crystal; space group; functional; electron band mass [m_e]
ordered InAl0.5Ga0.5O3; Pm; PBE+D3(BJ); 0.22
ordered Hg0.5Zn0.5S; R3m; PBEsol; 0.06